Simulation summary

Q: What does PBE give for K2CaC2O6 (R-3m, no. 166) ((0001)-plane biaxial strain: -0.5%)?
A: The strain normal to the (0001) plane is 0.508 %.

Task: estimate the PBE+U result for Ni2S3O9 (P63/m, no. 176).
Answer: lattice constant a 7.843 Å and lattice constant c 7.528 Å